orthorhombic perovskite CeRhO3 | r2SCAN+U | mass per unit volume: 7.84 g/cm³ | energy relative to competing phases: 112 meV/atom | DOS at the Fermi level: 0.50 per eV per atom
NaCa3SbO6 in R-3c | HSE06 | calculated energy band gap: 5.15 eV
LuTi7N8 in Fm-3m | r2SCAN | bulk modulus K: 278 GPa
LiCr4N5 in C2/m | r2SCAN | calculated energy band gap: 0.00 eV
NaLiTlMgSbSe4 in R3m | r2SCAN | r2SCAN electronic dielectric constant: 8.76
HfSn2O4 in P42/mbc | r2SCAN+rVV10 | volume: 16.9 Å3/atom
VW2B4 in Immm, (112) surface | r2SCAN | WF: 4.73 eV
alpha-PbO2-type manganese(II) fluoride | r2SCAN+U (on a learned potential's structures, which DFT didn't relax again where its forces were small, with any size correction from that potential's own relaxations) | F vacancy migration barrier along the lowest-energy path: 0.39 eV
RbPaAs2 in R-3m | r2SCAN | elastic shear modulus: 24 GPa | elastic modulus (E): 60 GPa
Zn8RhGe6TaO24 in P-1 | r2SCANh | calculated energy band gap: 2.60 eV
Al2TaSe4 in P-3m1, (01-13) surface | r2SCAN+rVV10 | surface formation energy: 0.05 J/m^2
MoSb2O8 in P21 | r2SCANh | formation enthalpy: -1.59 eV atom⁻¹
monoclinic SrBiO3 | r2SCAN, with faces that a learned potential relaxed and DFT didn't | energy of formation of a 5 nm nanocrystal based on surface slabs optimised with an ML potential instead of DFT: -1.891 eV atom⁻¹
YbGeF6 (2-1-13) surface in R-3 | r2SCAN (remark: perhaps lowered by a distortion) | surface formation energy: 0.21 J/m^2
Ba4CaZnSe2O12 (0001) surface in R-3m | r2SCAN (remark: may be polar) | surface formation energy: 1.38 J/m^2
ScHf2Ti6N9 in R-3 | r2SCAN | volume: 10.2 Å3/atom
LuBi (lutetium bismuthide) in P63/mmc | r2SCAN+rVV10 | elastic shear modulus: 40 GPa | elastic modulus (E): 100 GPa
Li2MoO4 (lithium molybdate) in Fd-3m, (210) surface | r2SCAN+U+rVV10 (remark: perhaps lowered by a distortion) | surface formation energy: 0.75 J/m^2
AgAuSe in C2/m, (10-1) surface | r2SCAN | surface formation energy: 0.33 J/m^2
LiBi3O8 in Cmmm | HSE06 with spin-orbit coupling | calculated energy band gap: 0.81 eV
Co19Si8B4 (11-1) surface in C2 | r2SCAN | surface formation energy: 2.42 J/m^2
Ti4Au4C3 in R-3m | r2SCAN | bulk modulus K: 178 GPa
HfZrNi6 in P63/mmc, (10-10) surface, no spin | r2SCAN | surface formation energy: 2.42 J/m^2
B1 scandium phosphide (100) surface | r2SCAN | WF: 4.43 eV
Lu2MgNiO6 in P21/c | r2SCAN+U | mass per unit volume: 8.49 g/cm³ | energy relative to competing phases: 22 meV/atom
K7Ti4ON7 in Pmc21 | r2SCANh | calculated energy band gap: 2.84 eV
KAg23Ni7InF48 in P1 | r2SCAN+U | largest atomic magnetic moment: 1.69 μB | ferromagnetic stabilization energy relative to the lowest competing magnetic order: -45 meV per magnetic atom
NaSr6O6F in P1 | PBEsol | elastic shear modulus: 49 GPa | elastic modulus (E): 121 GPa
Mg6AsPN2 in I-42m | r2SCAN+rVV10 | formation enthalpy: -0.92 eV atom⁻¹
WRu15Si16 in Fm-3m | r2SCAN | volume: 12.5 Å3/atom
Ti2NbRh2Au2 in I4/mmm | r2SCAN | mass per unit volume: 11.70 g/cm³ | energy relative to competing phases: 83 meV/atom | cohesive energy of the solid: 5.30 eV atom⁻¹ | DOS at the Fermi level: 0.77 per eV per atom
Y2AlO4Cl in Pbcm | G0W0@r2SCAN | calculated E_g^G₀W₀: 6.99 eV